Calculated properties

crystal	symmetry	system	functional	remark	result
gaseous SF2Cl	-	name: chlorodifluorosulfur	ωB97M-V//ωB97X-D3(BJ)	-	ΔE_relax (cation, neutral geometry → cation geometry) -2.27 eV; E(anion//anion) − E(anion//neutral) -1.14 eV
sapphire (Al2O3)	-	complex formed by Hf at the Al position and an Al vacancy defect (HfAl–VAl), in the lowest form on its migration path	PBEsol	not checked against measurements	relaxation volume ΔV_rel of the -2 charge state, Fermi energy at the valence band edge 13.5 Å³; relaxation volume ΔV_rel of the -2 charge state, Fermi energy at the conduction band edge -2.8 Å³
α-cristobalite SiO2(101) surface with 2.4 OSi(CH3)3 and 2.4 OH groups per nm²	-	C atom (in a molecule with no bond to the surface; bonded to 3 H and O) of intact adsorbed MeOH, coverage 0.61 per nm²	PBEsol ΔSCF on r2SCAN+rVV10 geometries	its lab check passed, but had no case like this; one of several forms of this termination	C 1s BE (vs. E_vac of the adsorbate-free surface, one-point calibration to experiment) 291.16 eV
gas-phase reaction [Mg(OiPr)2]2 → 2 Mg(OiPr)2	-	-	PBE0-D3(BJ)	not checked against measurements	enthalpy change of dissociation at 298 K 296.4 kJ/mol; reaction entropy at 298 K and 1 bar 220 J/(mol K)
gallium-doped Al0.75Sc0.25N, hexagonal BN-like polymorph with planarity enforced, 25% cation-site doping	-	stress-free, one quasi-random Al24Sc12Ga12N48 cell	r2SCAN+rVV10	-	V per cation 21.81 Å³; axial ratio c/a 1.279
4H-SiC	P63mc	As on Si's site next to interstitial H, in its lowest form at each charge	DD-r2SCAN	not checked against measurements	lowest eigenvalue of the elastic dipole tensor in charge state 0 (positive for lattice expansion) 5.5 eV; intermediate eigenvalue of the elastic dipole tensor in charge state 0 (positive for lattice expansion) 6.2 eV; largest principal value of the elastic dipole tensor in charge state 0 (positive for lattice expansion) 7.8 eV
Cl/Si(100)-(2×1) at one Cl per dimer atom	-	GeCl4 adsorbed, 1.18 nm² cell	rev-vdW-DF2//r2SCAN+rVV10	not checked against measurements	adsorption energy of the intact molecule, negative when bound -0.27 eV
Sr10Al4Si6O	#71	r2SCAN structure, axes a < b < c	r2SCAN	-	G/A (ballistic) across (001) 0.0159 ×10¹⁵ S/m²; G/A (ballistic) across (100) 0.128 ×10¹⁵ S/m²; G/A (ballistic) across (010) 0.0129 ×10¹⁵ S/m²; G/A (ballistic) across (110) 0.120 ×10¹⁵ S/m²; G/A (ballistic) across (101) 0.123 ×10¹⁵ S/m²; G/A (ballistic) across (011) 0.0150 ×10¹⁵ S/m²
one N atom replacing one O atom in amorphous In-Zn oxide (In:Zn atomic ratio 1:5)	-	at an O site originally bonded to Zn at 1.94 Å, In at 2.09 Å, In at 2.25 Å, Fermi level at the conduction band minimum, against ½N2 and ½O2	HSE06	a learned potential made the glass; not checked against measurements, and a related check on crystals missed; one site in one model; may include the glass's own relaxation	charged-state formation energy (q = +1) 4.50 eV; charged-state formation energy (q = -1) 3.90 eV
SiHF3 on Ru/Si-terminated RuSi(110) (CsCl prototype)	-	-	detailed balance with unit sticking on r2SCAN+rVV10//rev-vdW-DF2	the same calculation in rev-vdW-DF2 missed its lab check on binding energies; a pose with a barely broken bond is lower; some starts fell apart, so it may be short-lived	common logarithm of the desorption rate coefficient k_des in s⁻¹ at 200 °C 12.8; common logarithm of the desorption rate coefficient k_des in s⁻¹ at 300 °C 13.1; common logarithm of the desorption rate coefficient k_des in s⁻¹ at 400 °C 13.3
NH2/NH-terminated amorphous Si3N4 (4.3 NH2/nm², 4.3 NH/nm²)	-	H2O adsorbed on a full inhibitor layer of hexafluoroacetylacetone (enol) (bound by Hhfac + NH2* → C5HO2F6* + NH3; 1.7 per nm²), 1.16 nm² cell, gas at 10 Pa	transition-state theory on HSE06-D3(BJ)//r2SCAN+rVV10	r2SCAN+rVV10 missed its lab check on layers' densities and losses; one patch of a glass that a learned potential made; the slab has a lower form	log10(equilibrium coverage) of the molecularly adsorbed species at 250 °C, as a fraction of sites and with reactions neglected -8.7
pair of neutral Nb and Ta atoms in vacuum	-	lowest electronic state found, the interaction energy over the bare nuclei's repulsion	scalar-relativistic r2SCAN	not checked against measurements; lacks spin-orbit coupling, which matters here	Coulomb screening function at an internuclear distance of 1.8 Å -6.18e-05; Coulomb screening function at an internuclear distance of 2 Å -0.000171
tetragonal SrTiO3	-	Cu at the Ti position (CuTi), charge -1, spin 1, about C1 symmetry, nucleus: O with 2 Ti at 1.95 to 2.00 Å and 2 Sr at 2.68 to 2.69 Å, 5.84 Å from the atom with the most spin, mean of 2 alike	r2SCAN on HSE06 geometries	some of the distortion may be the host's own	e²qQ/h for ¹⁷O -1.20 MHz; net unpaired spin inside the atomic Voronoi polyhedron 0.014 electrons
aqueous oxidation of the Si-Si bond of Si(SiH3)(OH)2-SiH3 (a cluster model of silicon) by H2O2 with F⁻	-	3 further explicit waters, etchant at 1 mol/L, its parts already together, multistep oxidation	PBE0-D3(BJ)/SMD//B3LYP-D4	this method missed its lab check; the change with temperature is unreliable	log10(k_Eyring/s⁻¹) per bond at 80 °C with 1 mol/L pre-associated etchant 3.5
model ruthenium native oxide, disordered RuO2 on Ru(0001), OH density 3.8 per nm²	-	HfCl4 adsorbed on a full inhibitor layer of aniline (bound by aniline + OH* → C6H6N* + H2O; 3.8 per nm²), less one molecule per cell,, 1.57 nm² cell, gas at 10 Pa	transition-state theory on rev-vdW-DF2//r2SCAN+rVV10	not checked against measurements; its electronic state is in doubt; one patch of a glass that a learned potential made; with estimated vibrations	log10(equilibrium coverage) of the molecularly adsorbed species at 250 °C, as a fraction of sites and with reactions neglected -4.0
the reaction CHCHCHCHCH* → CHCHCHCCH* + H* on Cu(111)	-	-	r2SCAN+rVV10//rev-vdW-DF2	the same calculation in rev-vdW-DF2 missed its lab check; the barrier may be too low, as DFT didn't follow the whole path	forward barrier E_a,fwd, referenced to the adsorbed reactant 1.49 eV
Mo(110)-(2×1) with 0.5 ML of O in threefold hollow sites	-	N atom (bonded to 2 C and Sn; one of 2 alike) of intact adsorbed Sn(NMe2)4, coverage 0.89 per nm²	r2SCAN on r2SCAN+rVV10 geometries	-	Q_Bader of N (ground state) -1.30 e
tetragonal polymorph of Hf0.5Zr0.5O2 (P42/nmc)	-	clamped to the polar phase's (011) plane at -3% biaxial strain, in its own lowest orientation, one quasi-random Hf16Zr16O64 cell	PBEsol	not checked against measurements; the tetragonal cell is distorted, and is tetragonal only on average	average high-frequency dielectric constant ε_∞ 5.06
amorphous In-Ga-Zn oxide (In:Ga:Zn = 2:1:2)	-	O atom (bonded to 1 In, 1 Ga and 1 Zn; to 2 In, 1 Ga and 1 Zn without the defect; 2.57 Å from the defect) at an O vacancy holding one H (charge -1; as H on metal; the missing O was bonded to 1 In, 1 Ga and 1 Zn; nearest metals Ga at 1.8 Å, Zn at 2.0 Å, In at 2.5 Å, Zn at 3.0 Å and Zn at 3.3 Å)	r2SCAN	not checked against measurements; a learned potential made the glass; it may ionize in a larger cell; metals trap two of the electrons, and in HSE06 such forms are almost never as stable as charge +1; includes a lasting rearrangement of the glass; without the cell's charged background, about 0.2 eV higher per unit of positive charge; with the core hole its sign may differ	O 1s BE shift (initial state only) vs. mean O BE of the defect-free film -0.01 eV; O 1s binding energy shift in the initial-state approximation, relative to the same atom without the defect -0.14 eV
InGaZnO4 in the amorphous state	-	O atom (neighbours Ga at 1.81 Å (which has 4 O), In at 2.17 Å (5 O), In at 2.21 Å (6 O); 3.6 Å from the defect) at an O vacancy holding one H (charge 0; as H on metal; the missing O was bonded to 2 In, 1 Ga and 1 Zn; nearest metals In at 1.9 Å, In at 2.1 Å, Zn at 2.2 Å, Ga at 3.3 Å and Ga at 3.4 Å)	r2SCAN	not checked against measurements; a learned potential made the glass; it may ionize in a larger cell; this form is never the stable one in HSE06	A_iso(¹⁷O) -61.2 MHz; ¹⁷O HFC tensor principal value of least magnitude -50.4 MHz; ¹⁷O hyperfine principal value (intermediate in magnitude) -50.6 MHz; largest-magnitude ¹⁷O A-tensor principal component -82.7 MHz
loss of one Cl atom from adsorbed AlClI to the Al/Rh-terminated RhAl(110) surface, leaving AlI* and Cl*	-	-	harmonic transition-state theory on optB88-vdW//rev-vdW-DF2	the same calculation in rev-vdW-DF2 missed its lab check on barriers; a pose with a barely broken bond is lower; a lower path, on which other bonds change too, may exist	log10 k_f(200 °C) in s⁻¹ 6.4; log10 k_f(300 °C) in s⁻¹ 7.4; log10 k_f(400 °C) in s⁻¹ 8.1
gaseous TeCl(OEt)⁻	-	doublet, anion of: chloro(ethoxo)tellurium	ωB97X-D3(BJ)	-	E_ZPE 1.909 eV
gas-phase reaction GeH3(NHtBu) → GeH3 + NHtBu	-	-	a collision-limit estimate on r2SCAN-D4//PBE0-D3(BJ)	not checked against measurements	common logarithm of an upper bound on the high-pressure-limit rate constant in s⁻¹ at 200 °C -13.9; common logarithm of an upper bound on the high-pressure-limit rate constant in s⁻¹ at 300 °C -8.2; common logarithm of an upper bound on the high-pressure-limit rate constant in s⁻¹ at 400 °C -4.2
one silver atom on an unsupported, defect-free monolayer of 1H-MoS2	-	where it lands, in a periodic sheet of 81 atoms	r2SCAN+rVV10	-	HOMO energy relative to the vacuum level on the atom's side -4.49 eV; LUMO energy relative to the vacuum level on the atom's side -4.21 eV